DFT results

[r²SCAN+rVV10 and r²SCAN] Ba3As2P (P-62m, #189): effective LO phonon energy ħω_LO = 21 meV
[r2SCAN] KScF4 (C2/m, #12): effective LO phonon energy ħω_LO = 46 meV
[r2SCAN] CaLa2B10O19 (C2): effective LO phonon energy ħω_LO = 69 meV
[r²SCAN+rVV10 and r²SCAN] Ca3SbP (Pnma): effective LO phonon energy ħω_LO = 23 meV
[r²SCAN+rVV10 and r²SCAN] W2MoTe6 (P-6m2, #187): effective LO phonon energy ħω_LO = 28 meV
[r2SCAN] CoAsS (P213, #198): effective LO phonon energy ħω_LO = 39 meV
[r²SCAN+rVV10 and r²SCAN] Ba2SrS3 (P-3m1, #164): effective LO phonon energy ħω_LO = 33 meV
[r2SCAN] Ca4SbPO (I4mm, #107): effective LO phonon energy ħω_LO = 34 meV
[r²SCAN+rVV10 and r²SCAN] ZnBeTe2 (Pmc21): effective LO phonon energy ħω_LO = 34 meV
[r2SCAN] Y3CuGeS7 (P63): effective LO phonon energy ħω_LO = 34 meV
[r2SCAN] B-type Sc2O3 (C2/m, #12): effective LO phonon energy ħω_LO = 78 meV
[r2SCAN] Ta2O5 (Cm, #8): effective LO phonon energy ħω_LO = 74 meV